Computed values

At the r2SCAN, against HSE06's band edges level, the H(i) defect in xenotime-type LuAsO4 shows a defect's donor level, below the conduction-band bottom of 1.87 eV, a defect's acceptor level, above the valence-band top of 4.10 eV, a defect's deepest level, from the nearer band edge of 1.87 eV and a formation energy of interstitial H⁺ at the valence-band top, from H2 gas of -2.13 eV.
According to r2SCAN, against HSE06's band edges, the As(Se) defect in BaPd(SeO3)2 [No. 15] has a defect's donor level, below the conduction-band bottom of 2.71 eV, a defect's deepest level, from the nearer band edge of 1.49 eV, a defect's acceptor level, above the valence-band top of 1.49 eV, a defect's classical barrier to capture of 0.43 eV and a peak energy of the acceptor's emission of 1.15 eV.
At the r2SCAN, against HSE06's band edges level, the H(i) defect in CdBeTe2 [No. 122] shows a defect's donor level, below the conduction-band bottom of 1.67 eV, a defect's acceptor level, above the valence-band top of 0.99 eV, a defect's deepest level, from the nearer band edge of 0.99 eV and a formation energy of interstitial H⁺ at the valence-band top of 1.13 eV.
At the r2SCAN, against HSE06's band edges level, interstitial H in Ca3GeO [Pnma] shows a defect's donor level, below the conduction-band bottom of 0.10 eV, a defect's deepest level, from the nearer band edge of 0.10 eV, a defect's acceptor level, above the valence-band top of 0.58 eV and a formation energy of interstitial H⁺ at the valence-band top of 0.91 eV.
At the r2SCAN+rVV10, against HSE06's band edges level, the P(S) defect in RbLiZnS2 [No. 119] shows a defect's donor level, below the conduction-band bottom of 2.91 eV, a dopant acceptor level above the valence-band top of 1.78 eV and a defect's deepest level, from the nearer band edge of 1.78 eV.
At the r2SCAN+rVV10, against HSE06's band edges level, the H(i) defect in Cs2Ag2TiTe4 [No. 132] shows a defect's donor level, below the conduction-band bottom of 0.80 eV, a defect's acceptor level, above the valence-band top of 0.74 eV, a defect's deepest level, from the nearer band edge of 0.74 eV and a formation energy of interstitial H⁺ at the valence-band top of 1.21 eV.
At the r2SCAN, against HSE06's band edges level, the Cl(i) defect in Ac2MgO4 [No. 139] shows a defect's donor level, below the conduction-band bottom of 3.51 eV.
At the r2SCAN, against HSE06's band edges level, interstitial H in chalcopyrite CdSiAs2 [I-42d] shows a defect's donor level, below the conduction-band bottom of 0.56 eV, a defect's acceptor level, above the valence-band top of 0.87 eV, a defect's deepest level, from the nearer band edge of 0.56 eV and a formation energy of interstitial H⁺ at the valence-band top, from H2 gas of 0.95 eV.